First-principles data

LaNi2In2B (space group P4/mmm) | SOGGA | volume 17 Å³/atom
MgNiO2 (space group P4/mmm) | rigid-ion Morse (force field) | lowest optical phonon at the zone centre (negative if imaginary) 211.8 cm⁻¹